Computed values

Gd-substituted wurtzite GaN (33.3% cation-site substitution), (0001) film at 0% biaxial strain, one quasi-random Ga32Gd16N48 cell
functional: DFT (r2SCAN)
remark: not checked against measurements
longitudinal acoustic velocity along c (open circuit): 5.88 km s⁻¹

wurtzite GaN with Y on 16.7% of the cation sites, (0001) film at -2% biaxial strain, one quasi-random Ga40Y8N48 cell
functional: DFT (LDA)
remark: not checked against measurements
longitudinal acoustic velocity along c (open circuit): 7.32 km s⁻¹

B-substituted wurtzite GaN (12.5% cation-site substitution), stress-free, one quasi-random Ga42B6N48 cell
functional: r2SCAN+rVV10
remark: not checked against measurements
longitudinal acoustic velocity along c (open circuit): 8.29 km s⁻¹

wurtzite GaN with Ca on 16.7% of the cation sites and Zr on 16.7% of the cation sites, stress-free, one quasi-random Ga32Ca8Zr8N48 cell
functional: r2SCAN+rVV10
remark: not checked against measurements
longitudinal acoustic velocity along c (open circuit): 6.63 km s⁻¹

La-substituted wurtzite Ga0.75Sc0.25N (4.17% cation-site substitution), stress-free, one quasi-random Ga34Sc12La2N48 cell
functional: r2SCAN+rVV10
remark: not checked against measurements
longitudinal acoustic velocity along c (open circuit): 7.09 km s⁻¹

Lu-substituted wurtzite GaN (8.33% cation-site substitution), (0001) film at -1% biaxial strain, one quasi-random Ga44Lu4N48 cell
functional: r2SCAN+rVV10
remark: not checked against measurements
longitudinal acoustic velocity along c (open circuit): 7.45 km s⁻¹

wurtzite GaN with Sc on 50% of the cation sites, with the dopants confined to every second basal plane, stress-free, Ga24Sc24N48 cell
functional: DFT-PBEsol
remark: not checked against measurements
longitudinal acoustic velocity along c (open circuit): 6.79 km s⁻¹

Ca/Sn co-substituted wurtzite GaN with cation-site fractions of 16.7% Ca and 16.7% Sn, stress-free, one quasi-random Ga32Ca8Sn8N48 cell
functional: r2SCAN+rVV10
remark: not checked against measurements
longitudinal acoustic velocity along c (open circuit): 6.88 km s⁻¹